DFT results

[r²SCANh] Ag2ZnSnSeS3 [Cm], neutral Se vacancy, Se-rich: formation energy = 1.63 eV
[r²SCAN+rVV10] Ba2BiInSe5 [Cmc21], neutral Se vacancy, Se-rich: formation energy = 2.32 eV
[DFT-r2SCAN] Mg2ZnO3 [Immm], neutral O vacancy, O-rich regime: formation energy = 6.05 eV
[DFT-r2SCAN] SnNb2O6 [C2/c], neutral O vacancy, O-rich: formation energy = 5.19 eV